Computed values

When Hg_Al in aluminum nitride (charge 0, spin 1/2, about C3v symmetry, nucleus: N with 3 Al at 1.83 to 1.87 Å and 1 Hg at 2.16 Å, 3.54 Å from the atom with the most spin, mean of 3 alike) is calculated with HSE06, the smallest-magnitude principal value of the ¹⁴N hyperfine tensor is -2.32 MHz, the ¹⁴N HFC principal value Aii (second largest in magnitude) is -2.34 MHz, the largest-magnitude principal component of the nitrogen-14 hyperfine interaction is 7.38 MHz and the core polarisation term of the ¹⁴N isotropic HFCC is -3.08 MHz. We ran HSE06 on N_i–P_N in gallium nitride (charge 0, spin 1/2, about Cs symmetry, nucleus: N with 4 Ga at 1.91 to 1.96 Å, 3.03 Å from the atom with the most spin, mean of 2 alike) and found that its smallest-magnitude principal value of the ¹⁴N hyperfine tensor is 8.26 MHz, its ¹⁴N HFC principal value Aii (second largest in magnitude) is 8.32 MHz, its largest-magnitude principal component of the nitrogen-14 hyperfine interaction is 11.9 MHz and its core polarisation term of the ¹⁴N isotropic HFCC is -0.94 MHz.